| compound | space group | method | effective longitudinal optical phonon frequency [meV] |
|---|---|---|---|
| NaPt₂Se₃ | P6₃mc | r2SCAN | 16 |
| SrZnOS | Cmc21 | r2SCAN | 45 |
| LiSi₂B | P4₂/nmc | r2SCAN | 53 |
| BaCaMgSbAs | Cmc2₁ | r2SCAN+rVV10 and r2SCAN | 22 |
| BaCa2As2 | P-3m1 | r2SCAN+rVV10 and r2SCAN | 22 |
| BeS | R3m | r2SCAN | 83 |
| ScSe₂ | P1̄ | r2SCAN+rVV10 and r2SCAN | 32 |
| CaHf2WO8 | Cmmm | r2SCAN | 77 |
| LaSF | P6₃/mmc | r2SCAN | 40 |
| YIn₃S₆ | P2₁/m | r2SCAN | 33 |
| KPrF4 | Pnma | r2SCAN | 48 |
| Mg₂Pt₃O₈ | C2/m | r2SCAN | 66 |